Relaxed structures from a DFT study of W on Hf's site near the interface of amorphous HfO2 on amorphous SiO2

They can include metastable forms and reference structures, such as a clean host or a free molecule. Learned potentials proposed many of the starting structures, and made any amorphous part.

A periodic cell (Hf39O150Si35W, charge -1, net moment 1 μB), relaxed in r2SCAN:
225
Lattice="11 0 0 0 11 0 0 0 24.3671" pbc="T T T"
O 4.068 5.774 0.014
O 7.054 3.662 0.072
Hf 7.989 7.364 0.145
Si 8.039 2.369 0.199
W 3.262 10.952 0.332
O 1.126 3.359 0.543
O 0.872 8.602 0.547
Hf 4.333 7.573 0.897
O 7.101 1.229 0.954
O 9.342 2.827 1.085
Hf 10.583 4.702 1.122
Hf 10.845 10.263 1.176
O 1.493 0.424 1.288
O 6.266 8.015 1.254
O 8.679 5.833 1.447
O 9.052 8.731 1.377
Hf 7.294 10.09 1.489
O 4.002 0.946 1.938
O 3.273 9.184 1.905
O 9.206 0.186 1.988
Hf 2.304 2.268 2.089
O 0.596 6.015 2.238
O 4.373 3.361 2.498
O 3.441 6.688 2.479
Hf 5.745 1.928 2.735
O 5.81 10.751 2.9
O 7.469 3.007 2.988
O 0.226 9.205 2.958
O 0.347 1.917 3.093
Hf 9.317 1.932 3.099
Hf 1.689 7.731 3.124
O 2.005 3.968 3.177
O 9.858 4.197 3.218
Hf 7.895 4.997 3.185
O 7.592 9.191 3.311
Hf 9.392 8.345 3.413
Hf 3.676 10.471 3.456
Hf 3.888 5.01 3.609
O 5.98 5.492 3.611
O 2.582 1.103 3.957
Hf 0.45 5.079 4.246
O 8.184 0.61 4.327
O 8.354 6.702 4.291
O 10.924 7.157 4.39
O 2.701 8.811 4.496
O 5.459 1.661 4.68
O 2.193 6.092 4.665
Hf 6.634 10.147 4.824
Hf 1.09 1.91 5.066
O 9.959 2.275 5.211
O 4.636 10.2 5.187
O 9.31 9.114 5.327
O 3.932 3.907 5.351
O 7.651 4.444 5.421
O 6.13 8.216 5.402
O 4.484 6.323 5.58
Hf 6.523 6.252 5.584
O 0.279 0.139 5.726
O 1.295 3.845 5.667
O 10.214 5.291 5.985
Hf 9.169 0.347 6.072
Hf 4.099 8.38 6.101
Hf 9.825 7.281 6.187
Hf 4.461 2.197 6.329
Hf 9.084 3.63 6.534
Hf 2.764 5.178 6.552
O 2.453 1.631 6.655
O 7.273 10.665 6.677
O 8.029 6.771 7.021
O 0.442 8.006 7.147
O 8.354 1.846 7.164
Hf 0.783 10.039 7.286
O 2.742 9.708 7.367
O 4.883 0.555 7.538
O 3.171 7.016 7.47
O 5.906 2.885 7.604
O 9.761 10.329 7.785
O 5.07 8.749 7.876
O 0.036 3.051 7.965
O 3.407 3.699 7.952
O 1.254 5.496 8.006
O 5.795 5.756 8.112
Hf 6.761 0.982 8.225
Hf 1.84 2.238 8.512
O 8.813 4.249 8.456
O 0.866 0.462 8.719
Hf 1.677 7.393 8.792
Hf 7.774 6.022 8.906
Hf 4.016 10.325 8.936
Hf 5.096 4.01 9.229
Hf 10.819 4.622 9.207
O 9.773 6.486 9.258
Hf 4.897 7.359 9.309
O 3.33 1.256 9.509
O 0.418 8.935 9.569
O 6.098 10.434 9.588
O 8.424 1.121 9.659
O 3.182 8.48 9.672
Hf 10.068 10.81 9.748
O 6.938 7.59 9.793
O 3.773 5.792 9.932
O 5.957 2.193 10.058
O 6.883 4.616 10.183
O 1.381 3.529 10.273
O 1.057 6.259 10.491
Hf 7.965 2.909 10.585
O 9.054 9.258 10.66
O 9.835 3.692 10.88
Hf 10.401 7.666 10.882
O 3.985 3.632 11.014
Hf 7.043 9.339 10.983
O 10.806 0.893 11.18
O 5.127 8.309 11.293
O 3.896 10.569 11.266
Hf 4.199 1.656 11.377
Hf 2.586 5.058 11.435
Hf 0.269 2.616 11.888
O 8.993 6.629 11.929
Si 4.183 9.286 12.2
O 7.329 10.873 12.171
O 2.366 1.871 12.328
O 7.834 2.426 12.451
O 0.353 7.93 12.568
O 5.413 1.55 12.914
O 1.032 4.35 12.964
O 3.478 5.905 12.991
O 7.264 8.201 12.994
O 2.934 8.681 13.029
Si 6.977 1.173 13.05
Si 8.408 7.061 13.344
O 5.211 9.727 13.415
Si 1.852 1.425 13.833
O 0.328 1.918 13.781
O 1.987 10.854 14.018
Si 0.066 7.631 14.117
O 7.72 5.869 14.19
Si 6.161 8.659 14.155
O 9.65 4.153 14.251
O 9.463 7.821 14.322
Si 0.245 4.574 14.409
Si 4.313 6.033 14.356
O 5.357 7.295 14.418
Si 2.328 9.347 14.392
O 7.396 0.906 14.592
O 5.059 4.602 14.584
O 0.421 6.157 14.634
O 2.802 2.169 14.888
O 0.992 8.649 14.955
Si 8.409 4.743 15.139
O 7.032 9.372 15.321
O 3.422 9.305 15.584
O 7.217 3.793 15.729
O 3.45 6.278 15.727
O 0.717 3.905 15.801
Si 7.642 10.847 15.762
Si 5.6 3.905 15.95
O 9.198 10.927 16.239
O 4.943 2.452 16.277
Si 3.391 2 16.38
O 9.146 5.4 16.415
O 0.293 1.46 16.84
O 3.085 0.514 16.909
O 6.834 0.265 17.091
Si 0.891 2.971 17.102
Si 3.369 9.943 17.07
O 5.074 4.835 17.192
Si 4.181 6.204 17.18
Si 9.992 0.683 17.444
O 2.494 2.932 17.362
O 5.264 7.382 17.439
O 4.757 9.874 17.815
Si 8.902 5.719 17.972
O 2.365 9.068 17.982
O 7.547 6.513 18.136
O 9.142 1.841 18.232
O 3.07 6.456 18.328
Si 6.189 10.368 18.251
O 0.156 3.504 18.452
O 10.132 6.604 18.494
Si 6.407 7.509 18.584
O 7.021 9.011 18.563
O 10.349 10.599 18.591
O 8.71 4.359 18.814
Si 2.583 7.85 19.046
Si 9.696 3.122 19.073
O 6.042 0.244 19.572
O 1.189 7.556 19.727
Si 10.638 7.243 19.882
O 5.874 7.086 20.053
Si 9.941 10.233 20.123
O 3.619 8.326 20.206
O 9.877 8.628 20.233
O 8.486 10.804 20.54
O 9.719 2.864 20.685
Si 7.058 0.521 20.779
O 7.244 2.113 20.836
O 10.391 6.18 21.08
Si 4.721 7.544 21.111
O 0.07 10.894 21.083
Si 8.413 2.86 21.658
O 3.983 6.268 21.77
O 7.871 4.33 22.032
O 6.332 0.035 22.125
O 5.444 8.541 22.177
O 0.942 7.57 22.541
Si 0.569 0.255 22.579
O 1.119 1.803 22.624
O 5.242 4.178 22.626
Si 10.592 6.644 22.63
O 2.611 4.129 22.784
Si 3.934 5.108 22.923
O 1.828 10.191 22.951
O 8.606 2.045 23.064
Si 6.71 4.607 23.145
O 9.343 7.509 23.113
Si 6.051 9.762 23.06
O 6.768 6.147 23.541
Si 1.689 8.599 23.526
Si 1.957 2.854 23.556
O 10.72 5.4 23.668
O 3.224 8.244 23.748
O 10.467 10.917 23.682
O 7.446 9.377 23.823
O 3.1 1.991 24.324
O 5.152 10.175 24.351

A periodic cell (Hf39O150Si35W, net moment 2 μB), relaxed in r2SCAN:
225
Lattice="11 0 0 0 11 0 0 0 24.3671" pbc="T T T"
O 7.066 3.697 0.084
Hf 8.077 7.347 0.14
Si 7.998 2.361 0.18
W 3.476 10.775 0.397
O 1.25 3.172 0.543
O 0.8 8.756 0.53
Hf 4.332 7.612 0.837
O 7.028 1.259 0.939
O 9.323 2.778 1.069
Hf 10.622 4.564 1.142
O 6.242 8.005 1.197
O 1.732 0.212 1.284
Hf 10.86 10.406 1.343
O 9.03 8.713 1.401
O 8.749 5.818 1.489
Hf 7.272 10.081 1.476
O 3.998 0.985 1.93
O 3.493 9.323 1.854
O 9.025 0.125 1.983
Hf 2.202 2.09 2.102
O 0.682 5.843 2.263
O 3.467 6.739 2.441
O 4.209 3.43 2.553
Hf 5.683 1.993 2.736
O 0.188 1.373 2.851
O 5.833 10.807 2.932
O 7.414 3.027 2.985
O 0.22 9.127 2.986
Hf 9.258 1.866 3.092
O 9.839 4.114 3.225
Hf 7.937 4.987 3.214
Hf 1.632 7.619 3.193
O 7.537 9.135 3.3
O 1.504 3.442 3.425
Hf 9.35 8.306 3.407
Hf 3.732 10.472 3.54
O 6.017 5.534 3.642
Hf 4.045 5.132 3.673
O 2.545 1.007 3.966
Hf 0.401 4.987 4.327
O 8.377 6.681 4.338
O 8.186 0.596 4.359
O 10.931 7.101 4.387
O 2.782 8.765 4.427
O 2.21 5.988 4.571
O 5.382 1.707 4.659
Hf 6.681 10.11 4.846
Hf 1.135 1.979 5.037
O 10.018 2.312 5.159
O 4.691 10.198 5.243
O 3.901 3.906 5.32
O 9.291 9.109 5.309
O 6.157 8.186 5.446
O 7.664 4.435 5.451
O 4.496 6.305 5.575
O 0.302 0.159 5.713
Hf 6.563 6.235 5.7
O 1.292 3.891 5.829
O 10.195 5.3 6.024
Hf 9.214 0.334 6.077
Hf 4.131 8.378 6.131
Hf 9.841 7.302 6.207
Hf 4.465 2.232 6.359
O 2.439 1.662 6.636
Hf 9.102 3.614 6.575
Hf 2.77 5.166 6.584
O 7.304 10.652 6.697
O 8.39 1.831 7.149
O 8.065 6.814 7.063
O 0.47 8.035 7.128
O 2.781 9.733 7.339
Hf 0.825 10.075 7.271
O 3.155 7.035 7.444
O 4.897 0.578 7.538
O 5.938 2.903 7.601
O 9.796 10.323 7.779
O 3.44 3.704 7.939
O 5.09 8.755 7.89
O 0.005 3.053 7.994
O 1.268 5.506 8.032
O 5.842 5.784 8.065
Hf 6.781 0.983 8.225
Hf 1.831 2.26 8.517
O 8.802 4.26 8.473
O 0.887 0.478 8.715
Hf 1.679 7.41 8.801
Hf 7.797 6.048 8.949
Hf 4.032 10.35 8.942
Hf 5.12 4.022 9.243
Hf 10.824 4.638 9.226
O 9.8 6.505 9.245
Hf 4.909 7.378 9.332
O 3.335 1.284 9.497
O 0.428 8.948 9.576
O 6.105 10.455 9.591
O 8.434 1.136 9.653
O 3.189 8.497 9.656
Hf 10.085 10.822 9.748
O 6.942 7.612 9.809
O 3.799 5.799 9.92
O 5.967 2.216 10.055
O 6.879 4.644 10.195
O 1.387 3.547 10.269
O 1.075 6.278 10.501
Hf 7.968 2.922 10.589
O 9.06 9.284 10.664
O 9.834 3.721 10.889
Hf 10.401 7.682 10.886
O 3.992 3.653 11.01
Hf 7.05 9.363 11.003
O 10.819 0.922 11.165
O 5.12 8.332 11.284
O 3.897 10.59 11.251
Hf 4.188 1.677 11.386
Hf 2.598 5.081 11.456
Hf 0.269 2.644 11.894
O 8.957 6.644 11.886
Si 4.169 9.305 12.193
O 7.332 10.891 12.19
O 2.364 1.906 12.33
O 7.837 2.441 12.45
O 0.338 7.904 12.572
O 5.412 1.569 12.906
O 1.042 4.379 12.966
O 3.502 5.92 13.005
O 7.239 8.202 12.984
O 2.894 8.702 12.978
Si 6.976 1.196 13.063
Si 8.376 7.048 13.316
O 5.193 9.734 13.411
Si 1.841 1.448 13.833
O 0.324 1.966 13.784
O 1.921 10.87 13.951
Si 0.035 7.62 14.122
O 7.703 5.848 14.159
Si 6.155 8.68 14.162
O 9.657 4.171 14.264
O 9.431 7.794 14.302
Si 2.258 9.365 14.332
Si 0.254 4.582 14.424
Si 4.324 6.046 14.386
O 5.358 7.318 14.456
O 7.383 0.944 14.606
O 5.072 4.615 14.61
O 0.43 6.165 14.656
O 2.813 2.152 14.89
O 0.93 8.681 14.93
Si 8.415 4.769 15.15
O 7.051 9.405 15.299
O 3.349 9.32 15.511
O 7.231 3.825 15.768
O 0.728 3.907 15.812
O 3.45 6.277 15.75
Si 7.687 10.867 15.751
Si 5.608 3.906 15.974
O 9.261 10.95 16.163
O 4.962 2.439 16.271
Si 3.405 1.999 16.386
O 9.165 5.467 16.401
O 0.335 1.457 16.849
O 3.078 0.521 16.923
Si 3.372 9.947 16.994
O 6.967 0.265 17.135
Si 0.913 2.974 17.116
O 5.046 4.806 17.223
Si 4.152 6.173 17.217
Si 10.015 0.682 17.412
O 2.519 2.948 17.361
O 5.239 7.333 17.517
O 4.852 9.848 17.515
Si 8.942 5.755 17.969
O 2.429 9.082 17.974
O 7.594 6.564 18.134
O 9.162 1.846 18.189
Si 6.171 10.365 18.193
O 3.015 6.444 18.343
O 0.172 3.499 18.466
O 10.174 6.615 18.543
Si 6.413 7.489 18.617
O 6.952 9.012 18.621
O 10.319 10.569 18.554
O 8.726 4.375 18.77
Si 9.692 3.124 19.047
Si 2.602 7.871 19.044
O 5.837 0.269 19.477
O 1.212 7.674 19.782
Si 10.671 7.282 19.924
O 5.941 7.03 20.102
Si 9.79 10.245 20.06
O 3.7 8.326 20.162
O 9.862 8.644 20.28
O 8.268 10.727 20.285
Si 6.911 0.504 20.649
O 9.64 2.859 20.655
O 7.153 2.08 20.803
O 10.643 0.103 21.123
O 10.506 6.196 21.121
Si 4.734 7.485 21.087
Si 8.332 2.828 21.616
O 3.923 6.21 21.665
O 7.809 4.306 21.993
O 6.276 10.923 22.008
O 5.398 8.421 22.265
Si 0.367 0.275 22.551
O 1.063 1.771 22.554
O 1.439 10.033 22.579
O 5.222 4.205 22.689
Si 10.735 6.513 22.699
O 2.641 4.012 22.79
O 1.167 7.31 22.768
Si 3.876 5.096 22.859
O 8.519 2.024 23.033
Si 6.134 9.675 22.985
Si 6.71 4.624 23.149
O 9.523 7.422 23.214
Si 2.025 2.677 23.489
O 6.804 6.16 23.548
Si 1.585 8.69 23.498
O 10.748 5.208 23.675
O 3.194 8.76 23.836
O 7.516 9.316 23.753
O 10.474 0.098 23.872
O 3.174 1.667 24.077
O 3.91 5.936 24.235
O 5.31 10.235 24.307

A periodic cell (Hf39O150Si35W, charge -2, net moment 2 μB), relaxed in r2SCAN:
225
Lattice="11 0 0 0 11 0 0 0 24.3671" pbc="T T T"
O 7.049 3.656 0.06
Hf 8.082 7.317 0.128
O 5.333 10.059 0.066
Si 8.008 2.339 0.179
O 0.742 8.685 0.378
W 3.389 10.718 0.44
O 1.178 3.255 0.544
O 7.065 1.211 0.932
Hf 4.357 7.645 0.884
O 9.325 2.771 1.052
Hf 10.61 4.597 1.144
O 6.303 7.92 1.242
Hf 10.855 10.287 1.197
O 1.593 0.28 1.311
O 8.725 5.783 1.433
O 9.048 8.685 1.386
Hf 7.289 10.034 1.483
O 3.408 9.202 1.948
O 9.135 0.122 1.98
O 3.996 0.919 1.963
Hf 2.278 2.138 2.051
O 0.663 5.898 2.244
O 4.356 3.377 2.453
O 3.476 6.674 2.454
Hf 5.728 1.919 2.71
O 0.27 9.093 2.913
O 5.838 10.75 2.918
O 0.278 1.755 2.967
O 7.442 2.996 2.963
Hf 9.293 1.891 3.082
O 9.848 4.139 3.199
Hf 7.926 4.968 3.176
Hf 1.696 7.604 3.231
O 7.589 9.145 3.307
O 1.934 3.708 3.362
Hf 9.408 8.316 3.417
Hf 3.953 4.993 3.615
O 5.986 5.479 3.613
Hf 3.684 10.474 3.553
O 2.543 1.041 3.951
O 8.186 0.588 4.332
Hf 0.486 4.965 4.291
O 8.363 6.678 4.279
O 10.928 7.117 4.416
O 2.742 8.789 4.523
O 2.254 6.041 4.639
O 5.419 1.674 4.653
Hf 6.681 10.133 4.825
Hf 1.095 2.101 4.954
O 9.922 2.275 5.196
O 4.686 10.21 5.241
O 9.324 9.104 5.319
O 4.009 3.939 5.362
O 7.653 4.432 5.414
O 6.178 8.22 5.428
O 0.293 0.217 5.65
Hf 6.56 6.255 5.578
O 4.526 6.355 5.61
O 1.412 3.912 5.882
O 10.222 5.277 6.037
Hf 9.204 0.373 6.062
Hf 4.152 8.389 6.138
Hf 9.867 7.28 6.202
Hf 4.48 2.213 6.335
Hf 9.084 3.637 6.535
O 2.48 1.652 6.617
Hf 2.818 5.204 6.588
O 7.302 10.669 6.69
O 8.051 6.768 7.024
O 0.468 8.073 7.149
O 8.383 1.847 7.183
Hf 0.844 10.127 7.168
O 2.785 9.731 7.361
O 3.193 7.063 7.505
O 4.905 0.575 7.551
O 5.939 2.894 7.621
O 9.832 10.339 7.754
O 5.104 8.778 7.908
O 0.021 3.059 8.007
O 3.452 3.721 7.972
O 1.274 5.551 8.05
O 5.801 5.771 8.142
Hf 6.791 0.981 8.225
Hf 1.856 2.273 8.435
O 8.81 4.262 8.468
O 0.917 0.469 8.669
Hf 1.674 7.454 8.801
Hf 7.777 6.031 8.915
Hf 4.018 10.361 8.94
Hf 5.122 4.02 9.248
Hf 10.831 4.65 9.205
O 9.774 6.51 9.269
Hf 4.901 7.384 9.329
O 3.326 1.295 9.503
O 0.415 8.956 9.643
O 6.106 10.457 9.609
O 8.44 1.105 9.668
O 3.188 8.521 9.69
Hf 10.132 10.788 9.717
O 6.944 7.602 9.816
O 3.786 5.819 9.96
O 5.967 2.205 10.078
O 6.905 4.622 10.203
O 1.398 3.577 10.277
O 1.064 6.305 10.515
Hf 7.985 2.902 10.578
O 9.056 9.28 10.666
O 9.841 3.714 10.887
Hf 10.39 7.67 10.902
O 3.996 3.66 11.031
Hf 7.054 9.363 10.985
O 10.848 0.915 11.134
O 5.128 8.334 11.308
O 3.895 10.599 11.267
Hf 4.197 1.686 11.367
Hf 2.586 5.09 11.432
Hf 0.287 2.639 11.852
O 8.962 6.641 11.947
Si 4.165 9.31 12.194
O 7.312 10.864 12.227
O 2.37 1.892 12.334
O 7.84 2.42 12.448
O 0.322 7.919 12.602
O 5.401 1.576 12.916
O 1.017 4.371 12.971
O 3.473 5.923 13.016
O 7.234 8.21 13.018
O 2.888 8.709 12.986
Si 6.96 1.192 13.061
Si 8.371 7.065 13.36
O 5.165 9.739 13.437
Si 1.825 1.44 13.82
O 0.311 1.961 13.763
O 1.893 10.863 13.987
Si 0.026 7.615 14.143
O 7.691 5.869 14.209
Si 6.133 8.685 14.17
O 9.626 4.155 14.271
Si 2.257 9.358 14.344
Si 0.226 4.564 14.413
Si 4.302 6.048 14.381
O 9.426 7.81 14.353
O 5.337 7.319 14.466
O 7.336 0.959 14.624
O 5.057 4.619 14.615
O 0.394 6.147 14.667
O 2.787 2.144 14.895
O 0.95 8.649 14.961
Si 8.399 4.761 15.162
O 7.008 9.415 15.327
O 3.355 9.326 15.526
O 7.21 3.82 15.781
O 0.699 3.891 15.809
O 3.429 6.272 15.752
Si 7.64 10.881 15.763
Si 5.588 3.908 15.975
O 9.219 10.97 16.157
O 4.936 2.445 16.278
Si 3.38 1.997 16.384
O 9.164 5.433 16.419
O 3.067 0.52 16.935
O 0.308 1.447 16.863
Si 3.363 9.946 17.01
Si 0.886 2.966 17.113
O 6.935 0.275 17.162
O 5.033 4.81 17.227
Si 4.14 6.178 17.211
Si 9.973 0.685 17.412
O 2.492 2.942 17.363
O 5.223 7.346 17.497
O 4.828 9.856 17.574
Si 8.922 5.753 17.975
O 2.409 9.077 17.976
O 7.555 6.536 18.104
O 9.136 1.859 18.193
Si 6.166 10.357 18.227
O 3.012 6.441 18.344
O 0.153 3.5 18.465
O 10.133 6.651 18.527
O 10.242 10.551 18.536
Si 6.396 7.485 18.602
O 6.966 8.998 18.598
O 8.717 4.386 18.799
Si 2.594 7.865 19.048
Si 9.677 3.128 19.059
O 5.847 0.21 19.545
O 1.198 7.645 19.76
Si 10.654 7.278 19.922
O 5.918 7.031 20.081
Si 9.794 10.252 20.076
O 3.688 8.327 20.16
O 9.884 8.654 20.297
O 8.271 10.692 20.382
Si 6.905 0.469 20.731
O 9.634 2.852 20.66
O 7.156 2.05 20.803
O 10.717 0.151 21.037
O 10.463 6.17 21.084
Si 4.732 7.498 21.095
Si 8.325 2.811 21.623
O 3.925 6.227 21.672
O 7.78 4.282 21.975
O 6.255 10.948 22.104
O 5.417 8.446 22.23
Si 0.432 0.267 22.489
O 1.46 9.985 22.467
O 1.138 1.759 22.558
O 5.194 4.208 22.686
Si 10.72 6.498 22.668
O 1.17 7.271 22.655
O 2.604 4.071 22.795
Si 3.862 5.123 22.884
O 8.524 2.005 23.026
Si 6.69 4.604 23.144
Si 6.114 9.665 23.058
O 9.519 7.424 23.171
Si 1.607 8.644 23.399
Si 2.003 2.738 23.538
O 6.81 6.143 23.512
O 10.724 5.204 23.64
O 10.471 0.052 23.748
O 7.536 9.288 23.749
O 3.181 8.697 23.825
O 3.129 1.838 24.268
O 3.936 5.963 24.252

A periodic cell (Hf39O150Si35W, charge -1, net moment 3 μB), relaxed in r2SCAN:
225
Lattice="11 0 0 0 11 0 0 0 24.3671" pbc="T T T"
O 7.044 3.69 0.075
Hf 8.09 7.327 0.133
O 5.349 10.046 0.067
Si 7.984 2.361 0.188
O 0.764 8.732 0.444
W 3.417 10.739 0.419
O 1.171 3.246 0.543
Hf 4.376 7.663 0.847
O 7.022 1.25 0.945
O 9.307 2.785 1.074
Hf 10.62 4.587 1.145
O 1.627 0.279 1.27
O 6.314 7.926 1.25
Hf 10.843 10.352 1.251
O 9.052 8.697 1.393
O 8.742 5.801 1.478
Hf 7.266 10.038 1.475
O 3.415 9.21 1.938
O 9.054 0.123 1.959
O 3.994 0.948 1.964
Hf 2.226 2.099 2.034
O 0.675 5.888 2.256
O 3.5 6.697 2.432
O 4.279 3.431 2.533
Hf 5.691 1.965 2.713
O 0.257 9.123 2.937
O 5.837 10.767 2.931
O 0.203 1.493 2.952
O 7.414 3.03 2.987
Hf 9.262 1.865 3.074
O 9.854 4.13 3.229
Hf 7.943 4.985 3.205
Hf 1.703 7.646 3.172
O 7.577 9.135 3.308
O 1.596 3.515 3.39
Hf 9.397 8.311 3.398
Hf 3.726 10.462 3.531
Hf 4.052 5.107 3.655
O 6.029 5.536 3.656
O 2.551 1.005 3.954
O 8.19 0.593 4.348
Hf 0.428 5.019 4.299
O 8.403 6.682 4.329
O 10.966 7.126 4.394
O 2.762 8.759 4.497
O 2.239 6 4.572
O 5.401 1.684 4.652
Hf 6.687 10.11 4.834
Hf 1.125 2.003 4.961
O 9.998 2.317 5.177
O 4.694 10.189 5.24
O 3.917 3.901 5.328
O 9.324 9.115 5.304
O 6.17 8.189 5.444
O 7.67 4.438 5.454
O 4.511 6.303 5.588
O 0.3 0.177 5.674
Hf 6.572 6.237 5.676
O 1.295 3.896 5.808
O 10.21 5.306 6.012
Hf 9.215 0.358 6.064
Hf 4.141 8.371 6.129
Hf 9.852 7.305 6.192
Hf 4.464 2.209 6.33
O 2.44 1.656 6.61
Hf 9.115 3.625 6.561
Hf 2.775 5.166 6.569
O 7.312 10.657 6.691
O 8.075 6.806 7.059
O 0.469 8.048 7.139
O 8.386 1.844 7.156
Hf 0.837 10.09 7.211
O 2.785 9.722 7.35
O 4.899 0.567 7.538
O 3.165 7.03 7.455
O 5.927 2.893 7.594
O 9.816 10.326 7.758
O 3.431 3.706 7.942
O 5.096 8.752 7.899
O 0.016 3.055 7.999
O 1.264 5.517 8.029
O 5.839 5.776 8.08
Hf 6.784 0.979 8.216
Hf 1.839 2.253 8.476
O 8.816 4.259 8.475
O 0.902 0.464 8.683
Hf 1.677 7.421 8.792
Hf 7.798 6.037 8.938
Hf 4.03 10.343 8.936
Hf 5.122 4.013 9.228
Hf 10.833 4.638 9.226
O 9.793 6.498 9.274
Hf 4.912 7.372 9.332
O 3.332 1.28 9.49
O 0.425 8.945 9.606
O 6.11 10.45 9.595
O 8.44 1.116 9.651
O 3.192 8.491 9.667
Hf 10.109 10.796 9.726
O 6.947 7.598 9.819
O 3.801 5.794 9.924
O 5.969 2.204 10.05
O 6.888 4.626 10.188
O 1.395 3.549 10.271
O 1.079 6.28 10.503
Hf 7.977 2.905 10.576
O 9.062 9.276 10.664
O 9.839 3.708 10.89
Hf 10.405 7.674 10.9
O 3.997 3.645 11.005
Hf 7.056 9.361 10.994
O 10.838 0.912 11.137
O 3.893 10.584 11.25
O 5.128 8.328 11.294
Hf 4.19 1.672 11.367
Hf 2.598 5.073 11.435
Hf 0.278 2.63 11.876
O 8.969 6.646 11.928
Si 4.171 9.302 12.19
O 7.327 10.88 12.201
O 2.369 1.892 12.326
O 7.835 2.43 12.444
O 0.346 7.909 12.589
O 5.404 1.569 12.899
O 1.031 4.364 12.968
O 3.493 5.912 12.996
O 7.249 8.216 13.007
O 2.905 8.695 12.99
Si 6.966 1.193 13.057
Si 8.386 7.066 13.349
O 5.186 9.741 13.414
Si 1.842 1.438 13.825
O 0.321 1.939 13.769
O 1.942 10.863 13.978
Si 0.046 7.619 14.136
O 7.707 5.873 14.199
Si 6.144 8.685 14.164
O 9.642 4.165 14.264
O 9.445 7.814 14.332
Si 2.283 9.356 14.349
Si 0.241 4.571 14.418
Si 4.316 6.044 14.37
O 5.347 7.318 14.439
O 7.346 0.952 14.612
O 5.071 4.618 14.603
O 0.42 6.154 14.66
O 2.799 2.164 14.886
O 0.96 8.662 14.949
Si 8.413 4.768 15.161
O 7.012 9.414 15.322
O 3.378 9.315 15.531
O 3.44 6.276 15.734
O 7.223 3.826 15.774
O 0.707 3.89 15.808
Si 7.635 10.883 15.767
Si 5.6 3.913 15.971
O 9.207 10.97 16.18
O 4.944 2.452 16.272
Si 3.389 2.005 16.379
O 9.178 5.44 16.416
O 3.071 0.521 16.906
O 0.303 1.448 16.866
Si 3.357 9.948 17.014
O 6.897 0.287 17.143
Si 0.889 2.965 17.117
O 5.04 4.819 17.216
Si 4.151 6.19 17.197
Si 9.973 0.687 17.428
O 2.496 2.939 17.362
O 5.241 7.353 17.47
O 4.803 9.853 17.623
Si 8.932 5.758 17.975
O 2.384 9.085 17.967
O 7.57 6.55 18.1
O 9.135 1.858 18.21
Si 6.158 10.369 18.23
O 3.024 6.46 18.328
O 0.154 3.501 18.467
O 10.145 6.646 18.54
Si 6.407 7.5 18.584
O 6.976 9.015 18.58
O 10.252 10.558 18.554
O 8.72 4.39 18.796
Si 2.593 7.877 19.04
Si 9.679 3.133 19.066
O 5.854 0.227 19.547
O 1.212 7.639 19.774
Si 10.666 7.28 19.93
O 5.921 7.052 20.064
O 3.689 8.346 20.149
Si 9.793 10.252 20.088
O 9.895 8.655 20.311
O 8.267 10.686 20.389
Si 6.91 0.477 20.733
O 9.637 2.868 20.671
O 7.161 2.057 20.816
O 10.694 0.158 21.068
O 10.483 6.178 21.104
Si 4.732 7.51 21.075
Si 8.327 2.824 21.631
O 3.925 6.236 21.653
O 7.782 4.297 21.984
O 6.257 10.953 22.107
O 5.415 8.442 22.232
Si 0.413 0.282 22.513
O 1.437 10 22.503
O 1.131 1.769 22.564
O 5.193 4.224 22.687
Si 10.728 6.509 22.684
O 1.173 7.284 22.715
O 2.598 4.088 22.797
Si 3.861 5.14 22.867
O 8.518 2.026 23.044
Si 6.125 9.661 23.045
Si 6.687 4.624 23.145
O 9.53 7.436 23.188
Si 1.596 8.67 23.441
Si 2.009 2.747 23.526
O 6.811 6.161 23.522
O 10.718 5.213 23.663
O 7.543 9.285 23.747
O 10.469 0.085 23.792
O 3.184 8.73 23.823
O 3.934 5.986 24.234
O 3.138 1.855 24.263
